tetragonal BaMnGa$_{2}$Ge (barium manganese gallium germanide) (P4/mmm, No. 123) ((100)-plane biaxial strain: +2.4%, cell clamped out of plane) was studied in AM05, where its mean density of states in a window of roughly ±0.2 eV centred on E$_{F}$ equals 0.447 states/eV per atom, its strain energy equals 15.52 meV atom⁻¹ and its average in-plane normal stress (+ tensile, − compressive) equals 4.802 GPa.
Within RPA@r²SCAN, fluorite-type F$_{2}$Sr (initial structure: Pnma) (remark: doubtful: a label or description may not fit the structure that was computed) is found to have a relative energy (fluorite-type polymorph taken as zero) of -0.03 meV atom⁻¹.
Within rigid-ion Morse (force field), rhombohedral LiFeTi$_{2}$O$_{6}$ (lithium iron titanium oxide) (R3, No. 146) (remark: not the ground state; without LO-TO splitting) is found to have a highest optical phonon frequency at Γ of 832 cm⁻¹.
Within HSE06, tetragonal Hf$_{2}$Ni$_{2}$GaSb (hafnium nickel gallium antimonide) (I$\bar{4}$2d, No. 122) is found to have a cell volume per atom of 17.7 Å³/atom.
Within GLLB-SC, trigonal C$_{4}$GeHfTi$_{2}$ (P3m1, No. 156) is found to have a computed E$_{gap}$ of 1.69 eV.
rhombohedral MgCd$_{2}$Sn$_{2}$Se$_{5}$ (magnesium cadmium tin selenide) (R3m, No. 160) was studied in rMS-RPBEl, where its cell volume per atom equals 24.6 Å³/atom.
Within GGA-PBEsol, trigonal CaRuNiO$_{6}$ (calcium ruthenium nickel oxide) (P312, No. 149) is found to have a mean density of states in a window of roughly ±0.2 eV centred on E$_{F}$ of 0.498 states/eV per atom, a spin polarisation near the Fermi level of 84.84 %, an isotropic shear modulus μ (Hill approximation) of 41.32 GPa, a Young's modulus E in the Hill approximation of 110.3 GPa, a C$_{11}$ of 223.2 GPa and a C$_{12}$ of 118.2 GPa.
SnSi4C (Imm2) (at 4 GPa) was studied in GGA-PBEsol, where its mean density of states in a window of roughly ±0.2 eV centred on E$_{F}$ equals 0.234 states/eV per atom.
YNi (Cmcm) was studied in GGA-PBEsol, where its lowest zone-center optical phonon frequency (negative if imaginary) equals 131.7 cm⁻¹.
Within optB88-vdW, rhombohedral ordered In$_{0.2}$Ga$_{0.2}$Al$_{0.6}$N (R3m, No. 160) is found to have a computed smallest valence-to-conduction band gap at the same k-point of 1.150 eV.
monoclinic AsGa$_{2}$InP$_{2}$ (Cm, No. 8) was studied in PET-OMAD-S (machine-learned potential), where its Debye temperature (elastic) equals 319.1 K.
Ba3Au2Zn2As4 (P-3m1) was studied in BLYP, where its E$_{f}$ equals -0.88 eV per atom.
Within r²SCAN0, orthorhombic Cl$_{4}$O$_{4}$Sc$_{3}$V (Fmm2, No. 42) is found to have a maximum local spin moment of 1.673 μB.
Within optB88-vdW, tetragonal Hf$_{4}$TaW$_{3}$Si$_{4}$ (hafnium tantalum tungsten silicide) (I$\bar{4}$2m, No. 121) ((001)-plane biaxial strain: -2.25%, cell clamped out of plane) (remark: doubtful) is found to have a mean density of states in a window of roughly ±0.4 eV centred on E$_{F}$ of 0.433 states/eV per atom.
cubic BaPbMo$_{2}$O$_{6}$ (barium lead molybdenum oxide) (Fm$\bar{3}$m, No. 225) was studied in WC, where its mean density of states in a window of roughly ±0.4 eV centred on E$_{F}$ equals 0.403 states/eV per atom.
Within r²SCAN-L, orthorhombic LuNOZn (Pmma, No. 51) is found to have a computed E$_{gap}$ of 1.07 eV.
tetragonal ordered Mg$_{0.5}$Zn$_{0.5}$Ag (P4/mmm, No. 123) was studied in HSE06, where its computed E$_{gap}$ equals 0.00 eV.
cubic spinel CdIn$_{2}$O$_{4}$ (under biaxial strain of +2.4% in the (111) plane) was studied in r²SCAN+rVV10, where its computed E$_{gap}$ equals 1.37 eV.
Ca2Li3Ga (Cm) was studied in BEEF-vdW, where its mean density of states in a window of roughly ±0.2 eV centred on E$_{F}$ equals 0.622 states/eV per atom.
tetragonal Al$_{3}$CuP$_{2}$Se$_{2}$ (P$\bar{4}$m2, No. 115) was studied in GGA-PBEsol, where its Debye temperature (elastic) equals 379.6 K.
Within GGA-PBEsol, rhombohedral ordered Ga$_{0.8}$Al$_{0.2}$P$_{0.6}$As$_{0.4}$ (R3m, No. 160) is found to have a C$_{13}$ of 38.19 GPa, a C$_{33}$ of 160.4 GPa, a C$_{44}$ of 41.79 GPa, a ν$_{H}$ of 0.249, a theoretical Vickers hardness (H$_{v}$, empirical model) of 7.180 GPa and an aggregate compressional wave velocity V$_{P}$ of 5.749 km/s.
trigonal In$_{4}$N$_{3}$Sb (P3m1, No. 156) (in the unit cell of In$_{4}$N$_{3}$As) was studied in PET-OMat-S (machine-learned potential), where its lowest zone-center optical phonon frequency (negative if imaginary) equals 27.46 cm⁻¹.
trigonal CaScAu$_{2}$Pb$_{2}$ intermetallic (P$\bar{3}$m1, No. 164) was studied in PET-OMat-S (machine-learned potential), where its isotropic shear modulus μ (Hill approximation) equals 15.62 GPa, its Young's modulus E in the Hill approximation equals 42.20 GPa, its C$_{11}$ equals 98.45 GPa, its C$_{12}$ equals 47.36 GPa, its C$_{13}$ equals 34.77 GPa and its C$_{33}$ equals 43.11 GPa.
Within PET-OMat-S (machine-learned potential), Cs4Na2Li2Te3Se (Fmm2) is found to have an aggregate shear-wave velocity V$_{S}$ of 1.415 km/s and a Debye temperature (elastic) of 140.1 K.